We ran ωB97M-V//ωB97X-D3(BJ) on the gas-phase dissociation (CH2SiCl2)2⁻ → C2H4Cl3Si2 (SMILES Cl[Si]1C[Si](Cl)(Cl)C1) + Cl⁻ (parent molecule: 1,1,3,3-tetrachloro-1,3-disilacyclobutane) (remark: not checked against measurements) and found that its dissociation energy (T = 0 K) is 1.78 eV.

When a surface Hf atom (bonded to 6 O, and to N of the adsorbate; 1.5 Å below the adsorbate-free surface's top heavy atom) beside the adsorbed product of the step O-H* + O-Hf(NMe2)3* → (O)2Hf(NMe2)2* + HNMe2 (earlier: Hf(NMe2)4 binds at O-H and loses NMe2 as HNMe2) on hydroxylated monoclinic HfO2(-111), with 2.3 terminal OH and 2.3 bridging OH per nm² (coverage 0.76 per nm²) is calculated with PBEsol ΔSCF on r2SCAN+rVV10 geometries (remark: its lab check passed, but had no case like this; its calibration, in a metal, may not carry over; the product may have lower forms; less sure for a transition metal in a compound), the Hf 4f7/2 XPS binding energy referred to the vacuum level of the surface before adsorption and calibrated to a single measured peak is 20.91 eV.

We ran ωB97X-D3(BJ) on gaseous BrF5 (name: bromine pentafluoride) and found that its zero point energy (ZPE) is 0.346 eV, its lowest vibrational frequency in the harmonic approximation is 246 cm^-1 and its highest harmonic vibrational frequency is 724 cm^-1.

When a short-circuited W(110)/Hf₀.₅Zr₀.₅O₂(001)/W(110) capacitor with a polar Pca2_1 film (8 cation planes thick, ordered alloy, bcc W strained to fit the film, abrupt single-domain model, polarization counted from cubic fluorite, with 1/6 O removed for each outermost cation at its top interface, polarized toward the top interface, planes counted from the interface that the polarization points away from) is calculated with r2SCAN+rVV10 (remark: not checked against measurements), the average cation Bader charge in cation layer 7 is 2.66 e and the average cation Bader charge in cation layer 8 is 2.21 e.

When CH₂CHCHC(ads) → CHCHCHC(ads) + H(ads) on the Rh(211) surface is calculated with RPBE//rev-vdW-DF2, the activation barrier relative to the adsorbed reactant is 0.80 eV.

When wurtzite GaN doped with 33.3% In on the cation sites ((0001) layer under equibiaxial strain of +3%, one Ga₃₂In₁₆N₄₈ special quasi-random cell, domain-wall-free polarity inversion through the h-BN-like layered structure) is calculated with r2SCAN+rVV10 (remark: not checked against measurements), the energy barrier for polarization reversal is 379.2 meV per formula unit, the energy of the switched state referenced to the as-built state, dopants staying on the same sites is 0.2 meV per formula unit and the switched charge density along c divided by two (Ps) is 112.5 μC cm⁻².

We ran HSE06 ΔSCF on r2SCAN geometries on Al on Zn's site in wurtzite ZnO (P63mc) (charge +1, atom: O with 1 Al at 1.79 Å and 3 Zn at 2.05 to 2.06 Å, 1.8 Å from the defect) (remark: such values missed their lab check) and found that its O 1s core-level shift relative to the perfect crystal is 1.06 eV.

When one Ga atom on free-standing monolayer h-BN with a 21.8° tilt boundary of pentagons and heptagons, with B-B bonds (where it lands from above, in a periodic sheet of 96 atoms) is calculated with r2SCAN+rVV10 (remark: the cell has a second, opposite boundary), the energy of the highest occupied state referenced to the atom-side vacuum level is -3.76 eV and the ε_LUMO relative to E_vac on the atom's side is -2.71 eV.

When the gas-phase dissociative ionization e⁻ + MgCl(OEt) → Mg(OEt)⁺ + Cl + 2 e⁻ is calculated with r2SCAN-D4//ωB97X-D3(BJ) (remark: not checked against measurements), the thermodynamic threshold energy at 0 K is 12.06 eV.

When a free-standing 0.64 nm diameter [100] nanowire of NiSi (Pnma) (14 atoms per repeat, as Ni7Si7) is calculated with r2SCAN, the proportion of bulk bonds up to 2.72 Å long missing from the unrelaxed as-cut structure is 33 % and the fraction of atoms with CN < CN_bulk in the ideal bulk-truncated structure is 93 %.

When the HF-aided aqueous reaction of water with the SiGe model cluster Si(GeH₃)(OH)₂-GeH₃ that breaks the Si–Ge bond (explicit solvation by 3 extra waters, 1 molar etchant, direct channel, not via an adduct) is calculated with PBE0-D3(BJ)/SMD//B3LYP-D4 (remark: this method missed its lab check; ωB97M-V's barriers for Ge and SiGe are far above those from measured etch rates), the Gibbs free energy of activation ΔG‡ at 25 °C for the greatest climb from the reactants or any previously reached minimum is 81.5 kJ mol⁻¹ and the log10 of the per-bond transition state theory rate in s⁻¹ at 25 °C in 1 M etchant is -1.5.

We ran ωB97M-V/C-PCM//B3LYP-D4 on aqueous acidic Si–N hydrolysis in a silicon nitride cluster model (ring Si(OH)₂NH(SiH₂NH)₃, site Si(OH)₂-NH, acid H₃O⁺) (extra explicit waters: 3, etchant: 1 M, mechanism: associative) (remark: this method missed its lab check; the change with temperature is unreliable; ωB97M-V's Si-N barriers are far below those from measured etch rates) and found that its log10 of the per-bond transition state theory rate in s⁻¹ at 80 °C in 1 M etchant is 5.3 and its log10 of the per-bond transition state theory rate in s⁻¹ at 160 °C in 1 M etchant is 4.7.

We ran ωB97M-V/SMD//B3LYP-D4 with 12 explicit outer waters on the [WF₆(H₂O)] species in an aqueous medium (capped trigonal prismatic, singlet) (remark: a species often fell apart among outer waters) and found that its total IAO charge of the explicit outer hydration shell is 0.28 e.

We ran rev-vdW-DF2 on AlH(iPr-amd) adsorbed on Co(0001) (iPr-amd: N,N'-diisopropylacetamidinate) (remark: some starts fell apart, so it may be short-lived) and found that its sum of net atomic Bader charges over the adsorbate is 0.19 e, its ΔWF on adsorption, 1.33 nm² per adsorbate is -1.07 eV and its highest harmonic vibrational frequency of the adsorbate is 3055 cm^-1.

When a substitutional C impurity at the Se site (C_Se) in cristobalite-like GeSe₂ (I4̄2d, No. 122) is calculated with r2SCAN+rVV10 with HSE06 band edges (remark: a further charge may be stable), the highest stable charge state is 0.00 e and the lower end of the stable charge-state range is -2 e.

When an In atom (bonded to 5 O; 3.90 Å from the defect) at an O vacancy (charge +2; the missing O was bonded to 2 In and 1 Zn; nearest metals In at 2.5 Å, Zn at 2.6 Å, In at 2.7 Å, Ga at 3.3 Å and Ga at 3.6 Å) in amorphous InGaZnO4 of low density (4.75 g/cm³) is calculated with r2SCAN (remark: such values missed their lab check, which had only other elements; a learned potential made the glass; the structure isn't a minimum in HSE06; includes a lasting rearrangement of the glass; the sign means little, as η is near 1), the ¹¹⁵In quadrupole coupling C_Q (eQV_zz/h) is 124 MHz and the quadrupolar asymmetry parameter ηQ is 0.99.

When the Ir(CH₃NC(CH₃)NCH₂) adsorbate on the IrAl(110) slab with a terminating layer of Al and Ir is calculated with RPBE//rev-vdW-DF2 (remark: the same calculation in rev-vdW-DF2 missed its lab check), the E_f (vs. Ir(s), CH₄(g), NH₃(g), H₂(g)) is 6.83 eV.

We ran LAK on r2SCAN geometries on an O atom (bonded to 3 In and 1 Ga; 2.43 Å from the defect) at an O vacancy (charge +2; the missing O was bonded to 2 In and 1 Ga; nearest metals In at 2.3 Å, Ga at 2.4 Å, In at 2.4 Å, In at 2.7 Å and Ga at 3.5 Å) in non-crystalline In–Ga–Zn oxide with [In]:[Ga]:[Zn] = 2:1:1 (remark: such values missed their lab check; a learned potential made the glass; includes a lasting rearrangement of the glass) and found that its ¹⁷O quadrupolar coupling constant C_Q is 3.53 MHz.

When an O atom (bonded to 1 In and 3 Zn; 3.97 Å from the defect) at an O vacancy holding two H (charge +2; as one H on metal and a hydroxyl; the missing O was bonded to 2 In and 1 Ga; nearest metals Ga at 1.7 Å, In at 2.1 Å, Zn at 3.2 Å, In at 3.3 Å and Zn at 3.4 Å) in non-crystalline In–Ga–Zn oxide with [In]:[Ga]:[Zn] = 5:1:6 is calculated with r2SCAN (remark: such values missed their lab check; a learned potential made the glass), the ¹⁷O quadrupolar coupling constant C_Q is -1.77 MHz and the quadrupolar asymmetry parameter ηQ is 0.47.

When an In atom (neighbours O at 2.10, 2.19, 2.24, 2.26 and 2.60 Å; nearest metal Ga at 2.99 Å; 2.18 Å from the defect) at an O vacancy holding one H (charge 0; as H on metal; the missing O was bonded to 1 In and 3 Ga; nearest metals Ga at 1.7 Å, In at 2.2 Å, Ga at 2.3 Å, Ga at 2.4 Å and Ga at 3.0 Å) in non-crystalline In–Ga–Zn oxide with [In]:[Ga]:[Zn] = 1:3:2 is calculated with HSE06 on r2SCAN geometries (remark: a learned potential made the glass; this form is never the stable one in HSE06), the atomic s spin population ρs in the PAW sphere is 0.062 electrons, the p component of the local spin magnetization in the PAW sphere is 0.053 electrons and the d-projected spin population within the atomic PAW sphere is 0.012 electrons.

We ran r2SCAN-D4//ωB97X-D3(BJ) on the gas-phase dissociative ionization e⁻ + SeH(OtBu) → SeH⁺ + OtBu + 2 e⁻ (remark: not checked against measurements) and found that its thermodynamic threshold energy at 0 K is 11.87 eV.

We ran r2SCAN on r2SCAN+rVV10 geometries on a C atom (in C3H8N; bonded to 3 H and N) of the adsorbed product of the step Hf(NEtMe)4 → Hf(NEtMe)3* + NEtMe* on bare (1̄11) surface of monoclinic ZrO₂ (surface coverage 0.75 nm⁻²) (remark: the product may have lower forms) and found that its initial-state Bader charge of C (no core hole) is 0.40 e, its Q_Bader of C (final state, incl. core-hole charge) is -0.76 e and its adsorbate's uptake of Bader electrons in response to core ionisation (overstates the charge transfer) is 0.20.

When the reactant complex of the gas-phase abstraction Ru(cymene)(chd) + H → Ru(cyclo[C(CH(CH2)(CH3))CHCHC(CH3)CHCH])(chd) + H2 (doublet; chd: 1,3-cyclohexadiene, cymene: p-cymene) is calculated with ωB97X-D3(BJ), the d(C–H) for the bond broken by the reaction is 1.10 angstrom, the Mayer bond order for the carbon–hydrogen bond that undergoes cleavage in the reaction is 0.96, the hydrogen–hydrogen distance for the bond formed by the reaction is 2.70 angstrom and the bond order (Mayer) of the H-H bond created by the reaction is 0.00.

We ran RPBE + harmonic transition-state theory on rescaled r2SCAN geometries and vibrations on Hᵢ diffusion in WN (Pm3̄m, No. 221) (tunneling neglected, 1 bar H₂, assuming a dilute solution and no compound formation) (remark: not checked against measurements) and found that its log10 P (permeability in atoms/m/s, T = 100 °C) is -6.1, its log10 P (permeability in atoms/m/s, T = 400 °C) is 5.3 and its log10 P (permeability in atoms/m/s, T = 800 °C) is 10.7.